At the r2SCAN ΔSCF on r2SCAN+rVV10 geometries level, a C atom (in C4CrO4; bonded to O and Cr) of reacted Cr(CO)6 (split into C4CrO4 (on Rh) and 2 × CO (on Rh)) on pristine Rh(111) (adsorption density 1.01 nm⁻²) (remark: its lab check passed, but had no case like this; other products may be lower) shows a binding energy of the C 1s photoemission line (zero at the Fermi level, calibrated using one measured line) of 285.31 eV.
According to r2SCAN+rVV10//rev-vdW-DF2, the elementary step SiH3Cl* → SiH3* + Cl* on TaSi2(10-12) (Si termination) with CH3O pre-adsorbed at 7.9 per nm² (lateral cell area: 1.53 nm²) (remark: the same calculation in rev-vdW-DF2 missed its lab check on clean surfaces' barriers; the layer has a lower arrangement that the search missed; the surface itself rearranges; the search may have missed a lower arrangement of the layer; may include a further rebuilding of the surface; any barrier to entering the layer is left out; no saddle, and the path may rise further) has a peak energy of the proposed reaction pathway with respect to the gaseous reactant of -0.29 eV.